formula & symmetry & system & method & remark & surface energy σ [J m-2] \\
\hline
Ir2CoGe4 & C2/m & (110) surface, 9.8 Å film & HSE06 & doubtful: it includes the strain energy of another functional's geometry & 1.61 \\
Pt$_{2}$NiCu$_{3}$ intermetallic & #12 & (100) face, 11.7 Å film & PBEsol & - & 2.25 \\
BaSrPtGe & R3m & (11-20) surface, 6.6 Å film & r2SCAN & - & 0.62 \\
AgAl intermetallic & #227 & (001) face, 6.0 Å film & r2SCAN & - & 1.06 \\
Y$_{4}$AuCu$_{2}$Zn intermetallic & #166 & (10$\bar{1}$0) face, 4.3 Å film & r2SCAN & - & 1.23 \\
CdZn2Te3 & Imm2 & (010) surface, 13.2 Å film & HISS & doubtful: it includes the strain energy of another functional's geometry & 0.30 \\
CoPt$_{2}$ intermetallic & #139 & (110) face, 3.8 Å film & PBEsol & - & 2.51 \\
Ga2O3 & Pbcn & (010) surface, 7.5 Å film & r2SCAN+D3(BJ)-ATM & - & 1.90 \\
Ag$_{2}$AlBSe$_{4}$ & #82 & (100) face, 11.5 Å film & mBEEF & doubtful: it includes the strain energy of another functional's geometry & 0.58 \\
RhZnSb & F-43m & (110) surface, 8.6 Å film & LDA & doubtful: it includes the strain energy of another functional's geometry & 1.16 \\
Cu2Al & P-3m1 & (10-10) surface, 7.1 Å film & LDA & doubtful: it includes the strain energy of another functional's geometry & 1.63 \\
LaCoBC & #129 & (100) face, 9.3 Å film & HSE06 & doubtful: it includes the strain energy of another functional's geometry & 1.06 \\
Li$_{2}$SiO$_{3}$ & #36 & (110) face, 14.0 Å film & SevenNet-l3i5 (machine-learned potential) & - & 0.92 \\
Co3NiCu3 & I4mm & (100) surface, 3.7 Å film & r2SCAN & - & 2.23 \\
MoRh$_{2}$ intermetallic & #62 & (100) face, 4.7 Å film & PBEsol & - & 2.85 \\
BaBi$_{3}$ intermetallic & #221 & (311) face, 6.1 Å film & r2SCAN & - & 0.34 \\
BaSr$_{4}$Ca intermetallic & #123 & (110) face, 13.3 Å film & r2SCAN+SOC & doubtful: it includes the strain energy of another functional's geometry & 0.38 \\
ScAu2Zn2Ga & P-3m1 & (10-10) surface, 11.6 Å film & r2SCAN & - & 1.11 \\
Al$_{2}$SbBi & #122 & (110) face, 4.4 Å film & sX-LDA & doubtful: it includes the strain energy of another functional's geometry & 0.53 \\
VCoNi2Si5 & Imm2 & (010) surface, 5.7 Å film & PBEsol & - & 2.01 \\
Ga2Al3Sb5 & I-4m2 & (100) surface, 6.5 Å film & PET-MAD-S 1.6 (machine-learned potential) & - & 0.64 \\
SnPtO$_{4}$ (tin platinum oxide) & #109 & (110) face, 6.9 Å film & LDA & doubtful: it includes the strain energy of another functional's geometry & 1.91 \\
Be$_{2}$SnGeP$_{4}$ & #82 & (100) face, 13.2 Å film & SevenNet-l3i5+D3(BJ) (machine-learned potential) & doubtful: the cells may differ in a second way, such as a distortion that only some of them made, so their differences needn't come from the stated change & 1.05 \\
Cd$_{2}$Zn$_{3}$S$_{2}$Se$_{3}$ & #160 & (11$\bar{2}$0) face, 6.0 Å film & HSE06 & - & 0.36 \\